1. Zr₂PtNi₃Si₄ (space group P4̄m2, No. 115), neutral zirconium-on-nickel antisite defect (Zr_Ni) (5-fold site), 40-site supercell, all Δμ = 0 relative to the elemental phases: HSE (remark: doubtful: it includes the strain energy of another functional's geometry) formation energy E_f 5.0 eV